Q: What does r2SCAN give for SnGe$_2$ (space group No. 20)?
A: The isotropic aggregate V$_S$ is 2.600 km s⁻¹ and the elastic Debye temperature θ$_D$ is 294.9 K.

Q: What does PET-OMat-S (machine-learned potential) give for Cr$_3$NiP$_4$ (space group No. 8)?
A: The isotropic aggregate V$_S$ is 4.116 km s⁻¹ and the elastic Debye temperature θ$_D$ is 586.3 K.

Task: estimate the r2SCAN result for RbGaP (space group No. 12).
Answer: isotropic aggregate V$_S$ 2.272 km s⁻¹ and elastic Debye temperature θ$_D$ 254.1 K

Task: estimate the HSE06 result for VPO$_5$ (space group No. 15).
Answer: isotropic aggregate V$_S$ 4.362 km s⁻¹ and elastic Debye temperature θ$_D$ 640.5 K

Q: What does PET-OMat-S (machine-learned potential) give for Na$_3$BrI$_2$ (space group No. 8) (atomic ordering with P1 symmetry)?
A: The isotropic aggregate V$_S$ is 0.896 km s⁻¹ and the elastic Debye temperature θ$_D$ is 86.68 K.

Q: What does PBEsol give for B$_4$P$_3$As (space group No. 160)?
A: The isotropic aggregate V$_S$ is 6.486 km s⁻¹ and the elastic Debye temperature θ$_D$ is 924.6 K.

Q: What does PBEsol give for Eu$_2$InBi$_5$ (space group No. 139) (remark: not the ground state)?
A: The isotropic aggregate V$_S$ is 1.227 km s⁻¹ and the elastic Debye temperature θ$_D$ is 133.6 K.

Task: estimate the PET-OMat-S (machine-learned potential) result for CaLaGdCu$_6$ (space group No. 191).
Answer: isotropic aggregate V$_S$ 1.619 km s⁻¹ and elastic Debye temperature θ$_D$ 200.8 K

Task: estimate the PBEsol result for Cs$_2$Au$_2$HfSe$_4$ (space group No. 21) (in the Cs$_2$Ag$_2$HfSe$_4$ lattice).
Answer: isotropic aggregate V$_S$ 1.446 km s⁻¹ and elastic Debye temperature θ$_D$ 153.1 K

Q: What does rev-vdW-DF2 give for BiSF (space group No. 186)?
A: The isotropic aggregate V$_S$ is 1.593 km s⁻¹ and the elastic Debye temperature θ$_D$ is 191.2 K.

Q: What does PBEsol give for NiCrSb$_2$ (space group No. 194) (in the NiWSb$_2$ lattice)?
A: The isotropic aggregate V$_S$ is 2.231 km s⁻¹ and the elastic Debye temperature θ$_D$ is 279.6 K.

Q: What does r2SCAN give for InAl$_3$SbAs$_3$ (space group No. 156)?
A: The isotropic aggregate V$_S$ is 2.853 km s⁻¹ and the elastic Debye temperature θ$_D$ is 319.8 K.

Task: estimate the MACE-MPA-0 (machine-learned potential) result for CaMg$_5$ZnCu (space group No. 15).
Answer: isotropic aggregate V$_S$ 2.384 km s⁻¹ and elastic Debye temperature θ$_D$ 280.8 K

Task: estimate the PET-OMAD-S (machine-learned potential) result for Cu$_3$AsS$_4$ (space group No. 7).
Answer: isotropic aggregate V$_S$ 1.913 km s⁻¹ and elastic Debye temperature θ$_D$ 246.7 K
In the lab, Cu3AsS4 (phase not stated) shows a transverse speed of sound of 3.3 km/s (298 K, ultrasound).

Q: What does PET-MAD-S 1.6 (machine-learned potential) give for W$_2$Ru$_4$IrPt (space group No. 5) (atomic ordering with C2 symmetry)?
A: The isotropic aggregate V$_S$ is 2.995 km s⁻¹ and the elastic Debye temperature θ$_D$ is 409.2 K.

Q: What does PBEsol give for RhPS (space group Pmn21)?
A: The isotropic aggregate V$_S$ is 3.994 km s⁻¹ and the elastic Debye temperature θ$_D$ is 534.5 K.

Task: estimate the r2SCAN result for BaSrPb$_2$Te$_4$ (space group No. 10).
Answer: isotropic aggregate V$_S$ 1.834 km s⁻¹ and elastic Debye temperature θ$_D$ 180.5 K

Task: estimate the PET-OMat-S (machine-learned potential) result for Cu$_2$ZnSiS$_3$Te (space group No. 1).
Answer: isotropic aggregate V$_S$ 2.619 km s⁻¹ and elastic Debye temperature θ$_D$ 319.1 K

Task: estimate the PET-OMAD-S (machine-learned potential) result for SrMoWS$_6$ (space group No. 15).
Answer: isotropic aggregate V$_S$ 1.961 km s⁻¹ and elastic Debye temperature θ$_D$ 231.0 K

Task: estimate the Stillinger-Weber (force field) result for Cd$_3$ZnTe$_2$Se$_2$ (space group No. 8) (P1-ordered, unlike-pair fraction 50%).
Answer: isotropic aggregate V$_S$ 2.099 km s⁻¹ and elastic Debye temperature θ$_D$ 226.1 K

Q: What does PET-OMat-S (machine-learned potential) give for AgCu$_2$PTe$_4$ (space group No. 40)?
A: The isotropic aggregate V$_S$ is 1.370 km s⁻¹ and the elastic Debye temperature θ$_D$ is 152.4 K.

Task: estimate the r2SCAN result for MgCdHgTe3 (space group C2221).
Answer: isotropic aggregate V$_S$ 1.554 km s⁻¹ and elastic Debye temperature θ$_D$ 159.1 K

Task: estimate the r2SCAN result for V$_2$RhPt (space group No. 65).
Answer: isotropic aggregate V$_S$ 3.255 km s⁻¹ and elastic Debye temperature θ$_D$ 451.4 K

Task: estimate the r2SCAN result for CrRh$_2$Ni$_9$ (space group No. 123).
Answer: isotropic aggregate V$_S$ 3.245 km s⁻¹ and elastic Debye temperature θ$_D$ 478.7 K

Q: What does r2SCAN give for MnCo$_4$Pd$_4$ (space group No. 139)?
A: The isotropic aggregate V$_S$ is 2.485 km s⁻¹ and the elastic Debye temperature θ$_D$ is 350.8 K.

Task: estimate the PBEsol result for UAsSe (space group No. 129).
Answer: isotropic aggregate V$_S$ 2.264 km s⁻¹ and elastic Debye temperature θ$_D$ 272.3 K

Task: estimate the PBEsol result for Rb$_2$LiMnH$_6$ (space group No. 164).
Answer: isotropic aggregate V$_S$ 1.949 km s⁻¹ and elastic Debye temperature θ$_D$ 264.9 K

Task: estimate the SevenNet-0 (machine-learned potential) result for In$_3$NAsSb (space group No. 8) (Cm-ordered, unlike-pair fraction 67%).
Answer: isotropic aggregate V$_S$ 1.253 km s⁻¹ and elastic Debye temperature θ$_D$ 141.8 K

Task: estimate the PET-OMat-S (machine-learned potential) result for Sc$_6$CuTeSe (space group No. 190).
Answer: isotropic aggregate V$_S$ 2.697 km s⁻¹ and elastic Debye temperature θ$_D$ 324.3 K

Q: What does r2SCAN give for D019 Mn3Ga (space group P63/mmc)?
A: The isotropic aggregate V$_S$ is 3.025 km s⁻¹ and the elastic Debye temperature θ$_D$ is 404.1 K.

Task: estimate the MACE-MPA-0 (machine-learned potential) result for Mg$_2$Y$_2$Rh$_4$SnSi$_3$ (space group No. 12) (P$\bar{1}$-ordered, unlike-pair fraction 46%).
Answer: isotropic aggregate V$_S$ 2.870 km s⁻¹ and elastic Debye temperature θ$_D$ 364.7 K

Task: estimate the r2SCAN result for TaRh (space group No. 11).
Answer: isotropic aggregate V$_S$ 2.345 km s⁻¹ and elastic Debye temperature θ$_D$ 312.7 K